Calculated properties

crystal & space group & case & functional & work function [eV] \\
\hline
(110)-oriented cubic Gd1 In1 Pd2 surface & Fm$\bar{3}$m & film thickness 4.8 Å & DFT-HSE06 & 3.01 \\